crystal	space group	method	theoretical Eg^dir [eV]
Na₂MnGe₂Se₆	I4/mcm	hybrid DFT (HSE06)	2.39